compound, symmetry, system, method, remark, result
RaSr2F6, I4/mmm, "neutral point defect H_i, 36-atom cell", r²SCAN, -, net spin moment of the cell 1 μB
Mg2SiO4, I41/amd, "point defect Nb_Mg, 1 in 8", PBEsol, "doubtful: the moment doesn't fit the electron count, so bands are partly filled on this k-mesh", net spin moment of the cell 2.716 μB; largest spin moment on one atom 1.789 μB
Bi4Si3O12, I-43d, "point defect Co_Si, 1 in 6", PBEsol, -, net spin moment of the cell 5 μB; largest spin moment on one atom 2.880 μB
NbW3S4Te4, Pm, "point defect Fe_W (next to 1 S), 1 in 6", HISS, -, net spin moment of the cell 2 μB; largest spin moment on one atom 3.193 μB
NaC4N3, P-1, "O substituting for N (site 1 of 3), 1 in 18", r²SCAN, -, net spin moment of the cell 1 μB; largest spin moment on one atom 0.201 μB
Cd4MnSe4Te, I-4, "point defect I_Te, 1 in 4", HSE06, "doubtful: the k-mesh, or the interpolation on it, may be too coarse", net spin moment of the cell 21 μB
RbCaH3, Pm-3m, "Y substituting for Ca, 7.14% Y", LDA, doubtful, net spin moment of the cell 0.214 μB; largest spin moment on one atom 0.116 μB
KNiAu3C6N6, P312, "point defect Ge_C, 1 in 12", optPBE-vdW, -, net spin moment of the cell 4.001 μB; largest spin moment on one atom 1.597 μB
Ba2ScTaO6, P4/mmm, "neutral Sc-on-Ta antisite, 40-atom cell", PBEsol, "doubtful: the moment doesn't fit the electron count, so bands are partly filled on this k-mesh", net spin moment of the cell 1.577 μB; largest spin moment on one atom 0.136 μB
Sr3Cu9Al2, C2/m, "point defect Fe_Cu (4-fold site), 1 in 18", r²SCAN, doubtful, net spin moment of the cell 2.224 μB
ilmenite-type LiNbO3, R-3, "point defect Zn_Nb, 25% Zn", PBEsol, -, net spin moment of the cell 3 μB; largest spin moment on one atom 0.707 μB
GaP, -, "point defect Se_Ga, 12.5% Se", HSE06, doubtful, net spin moment of the cell 0.250 μB; largest spin moment on one atom 0.023 μB